First-principles data

According to hybrid DFT (HSE06), GaPS2Se2 (C2) (remark: doubtful: it includes the strain energy of another functional's geometry) has a ΔHf of -0.42 eV/atom.